## Al5Ag3 (space group No. 12)
r2SCAN results
450 nm reflectance: 76 %
550 nm reflectance: 75 %
633 nm reflectance: 78 %
650 nm reflectance: 79 %

## Rb2UCl6 (space group C2/m)
r2SCAN+U results
formation energy relative to the convex hull: 0.0 meV/atom
density: 3.50 g/cc

## Bi4Ca3Ba2 (space group No. 14)
r2SCAN+rVV10 results
mean atomic volume: 36 Å^3/atom

## HfPaAcS6 (space group No. 163)
r2SCAN+rVV10 results
hafnium 5d occupation number per atom: 2.5
sulfur 3p occupation number per atom: 4.5
occupied S 3p band centre relative to the VBM: -1.65 eV

## ZrRhAu (space group I4mm)
r2SCAN results
Zr–Rh nearest-neighbor distance: 2.76 Å
Rh–Au nearest-neighbor distance: 2.86 Å

## GaTiPt2 (space group No. 194)
r2SCAN results
remark: metallic, and in good metals electrons carry most of the heat
electronic thermal conductivity LσT at 300 K (Wiedemann–Franz): 24 W/mK
ratio of bulk to shear moduli (K/G): 3.36
speed of sound (longitudinal): 4.60 km s⁻¹
transverse speed of sound: 2.13 km s⁻¹
average elastic wave velocity vm: 2.40 km s⁻¹
Debye characteristic temperature: 283 K
minimum lattice thermal conductivity: 0.78 W/mK

## Mg2Y3Ca (space group No. 123)
r2SCAN results
max. atomic-sphere spin moment ms: 0.16 μ_B

## W2Hf2C3 (space group No. 12)
r2SCAN results
color coordinate L*: 74
a* coordinate in CIELAB color space: 0.00
CIELAB b*: -1
chroma C*: 1

## ScMnPd2 (space group P4/mmm)
r2SCAN results
wavelength of the reflectance dip: 480 nm
reflectance R(λ_dip): 39 %

## TiTl2Br6 (space group No. 225)
HSE06 results
calculated minimum direct energy gap: 2.47 eV
calculated band gap including spin-orbit coupling: 2.34 eV
calculated smallest direct gap including spin–orbit coupling (SOC): 2.34 eV

## CoCaF5 (space group No. 8)
r2SCAN+U results
formation energy per atom: -3.0 eV per atom

## AuEr2 (space group No. 62)
r2SCAN results
450 nm reflectance: 46 %
550 nm reflectance: 52 %
633 nm reflectance: 54 %
650 nm reflectance: 54 %

## NbBaTl2Cl8 (space group No. 10)
r2SCAN+rVV10 results
calculated minimum direct energy gap: 0.68 eV
calculated band gap including spin-orbit coupling: 0.66 eV

## Ag2ZrSe2S (space group C2/m)
r2SCAN results
Ag–S nearest-neighbor distance: 2.55 Å
Zr–S nearest-neighbor distance: 2.55 Å
Ag–Se nearest-neighbor distance: 2.57 Å

## CrVP (space group No. 189)
r2SCAN results
resistivity × MFP, worst axis: 41.8 ×10⁻¹⁶ Ω m²

## Fe3O2F2 (space group No. 51)
r2SCAN+U results
formation energy relative to the convex hull: 57 meV/atom
density: 4.70 g/cc